Calculated properties

According to DFT-r2SCAN, ordered Sc0.2In0.2Ga0.2Al0.4N (C2221) has a mixing enthalpy with respect to I-4m2 In2GaAl2N5 and I-4m2 Sc2GaAl2N5 of -8.882 meV atom⁻¹.